formula  symmetry  system  experimental value  functional  remark  result
S7SeSn2Ta2  P3m1, trigonal  1 GPa  -  r2SCAN+rVV10  -  density of electronic states g(E) within roughly 0.4 eV on either side of the Fermi level 0.321 states/eV per atom
brookite (O2Ti)  -  -  band gap 3.2 eV (brookite)  DFT (PBEsol)  -  calculated band gap 2.33 eV
F5NiRb2  P4/mmm, tetragonal  ↑↓↑↓ spin stacking of (100) planes  -  DFT (PBEsol)  -  density of electronic states g(E) within roughly 0.4 eV on either side of the Fermi level 0.256 states/eV per atom; largest atomic spin magnetic moment 0.204 μ_B; ΔE relative to the ferromagnetic (FM) start -3.29 meV per Ni atom
Al2Ge8H26N4  P-1, triclinic  -  -  mBEEF  -  harmonic average of the effective mass of holes over crystal directions 2.790 m₀
Bi2Ge2S5  -  atomically thin sheet, keeping the Ge2Bi2Se5 lattice  -  HSE12s  -  E_vac − E_CBM 5.58 eV
CoMnPtTi  Pmmm, orthorhombic  -  -  DFT (PBEsol)  without LO-TO splitting  highest phonon wavenumber at q = 0 (without LO–TO splitting) 286 cm-1
Cl4Ge  C2/c, monoclinic  -  -  rev-vdW-DF2  doubtful  harmonic average of the effective mass of holes over crystal directions 4.031 m₀
MnFe4Pd2Ni  P4/mmm  +1.2% uniaxial strain along [100]  -  r2SCAN meta-GGA  -  average volume per atom 13.1 Å3/atom
Mg3N4W  C2/m, monoclinic  biaxially strained by +1% in the (001) plane  -  HSE06 hybrid DFT  -  average volume per atom 12.2 Å3/atom
CCl2La2  P-3m1, trigonal  keeping the Gd2CCl2 lattice  -  HISS  -  conduction-band effective mass 0.44 m₀
Cs2I6LiLu  P4/mmm, tetragonal  P4/mmm-type order, 67% pairs of dissimilar atoms  -  SevenNet-0 (machine-learned potential)  -  average volume per atom 43.6 Å3/atom
In2TaZn  P4/mmm, tetragonal  -  -  HSE06 hybrid DFT  -  density of electronic states g(E) within roughly 0.2 eV on either side of the Fermi level 0.591 states/eV per atom; mean Fermi velocity ⟨v_F⟩ 5.326 10⁵ m/s
C5H4O3  P2_1/c, monoclinic  6 GPa  -  r2SCAN+D4  -  harmonic average of the effective mass of holes over crystal directions 3.200 m₀
Ag3Ti  Fm-3m, cubic  -  -  RPA@PBEsol  doubtful: it includes the strain energy of another functional's geometry  heat of formation 0.10 eV/atom
Al2S3  Cm, monoclinic  -  -  r2SCAN meta-GGA  doubtful  harmonic average of the effective mass of holes over crystal directions 1.173 m₀
AsBaMoO6  P-31c, trigonal  -  -  PET-OMat-S (machine-learned potential)  -  G_H 36.66 GPa; Young's modulus E in the Hill approximation 97.45 GPa; max. Γ phonon freq. (computed cell) 701.2 cm-1; ΔE vs. P312 order -0.069 meV/atom; Hill-averaged Poisson ratio 0.329; speed of sound (longitudinal, polycrystalline) 5.405 km/s
Au3NaTe4Zr  P-42m, tetragonal  -  -  PET-MAD-S 1.6 (machine-learned potential)  -  heat of formation -0.44 eV/atom
K3O4Sb  P-43n, cubic  (001) in-plane biaxial strain of -4.5%, no out-of-plane cell relaxation  -  TPSSh  -  calculated direct gap E_g,dir 4.244 eV
Lu3CuO6  P-1  -1.5% uniaxial strain along [010]  -  r2SCAN meta-GGA  -  a-axis lattice constant 3.486 Å; unit-cell parameter b 5.251 Å; cell parameter along the c axis 6.829 Å; mass per unit volume 9.304 g cm⁻³; ⟨d_NN⟩ 2.009 Å; d_min(Cu–first shell) 1.839 Å
C4Si3Ta  Amm2, orthorhombic  -  -  HSE06 hybrid DFT  -  density of electronic states g(E) within roughly 0.2 eV on either side of the Fermi level 0.179 states/eV per atom
HfS8SnV2  P2/m, monoclinic  in the ferromagnetic phase  -  SCAN+rVV10  doubtful: it includes the strain energy of another functional's geometry  heat of formation -1.04 eV/atom
GeRh5  C2/m, monoclinic  biaxially strained by -3% in the (001) plane  -  r2SCAN meta-GGA  -  a-axis lattice constant 4.527 Å; unit-cell parameter b 7.878 Å; cell parameter along the c axis 4.718 Å; mass per unit volume 12.22 g cm⁻³; ⟨d_NN⟩ 2.609 Å; d_min(Ge–first shell) 2.614 Å
MoS2  P-6m2  -  -  HSE06+D3(BJ)  -  calculated direct gap E_g,dir 2.184 eV; median photon energy hν for optical transitions 4.735 eV
Ba2GaNbO6  P4/mmm, tetragonal  -  -  DFT (PBEsol)  -  elastic stiffness coefficient c33 222.9 GPa; elastic stiffness coefficient c44 104.6 GPa; Hill-averaged Poisson ratio 0.243; speed of sound (longitudinal, polycrystalline) 6.568 km/s; aggregate shear-wave velocity V_S 3.829 km/s; Debye characteristic temperature from elastic data 536.6 K
F6MnSn  P-1, triclinic  -  -  HSE06 hybrid DFT  -  heat of formation -2.75 eV/atom
Ni2Sc7Te2  Imm2, orthorhombic  +1.5% uniaxial strain parallel to [100]  -  SevenNet-l3i5 (machine-learned potential)  -  average volume per atom 21.6 Å3/atom
PdRhTi6  Pm-3, cubic  keeping the V6RhPd lattice  -  MACE-MPA-0 (machine-learned potential)  -  speed of sound (longitudinal, polycrystalline) 6.473 km/s; aggregate shear-wave velocity V_S 2.975 km/s; Debye characteristic temperature from elastic data 418.1 K
AgAlMo2O8  P-3m1, trigonal  -  -  PET-MAD-S 1.6+D3(BJ) (machine-learned potential)  without LO-TO splitting  highest phonon wavenumber at q = 0 (without LO–TO splitting) 983 cm-1
Ca3O7Ti2  Imm2, orthorhombic  -  -  rigid-ion Morse (force field)  doubtful  average volume per atom 12.0 Å3/atom
CaC2-type C2Y  -  [100], [001] shear strain component = +3.6%  -  HSE06 hybrid DFT  -  density of electronic states g(E) within roughly 0.2 eV on either side of the Fermi level 0.218 states/eV per atom; mean Fermi velocity ⟨v_F⟩ 10.60 10⁵ m/s; E_strained − E_unstrained 1.109 meV/atom; shear stress τ 0.712 GPa
Au2Ba  Imma, orthorhombic  keeping the BaHg2 lattice  -  PET-OMat-S (machine-learned potential)  -  B_0 19 GPa
SSn7Te6  C2/m, monoclinic  -  -  HSE06 hybrid DFT  -  calculated band gap 0.17 eV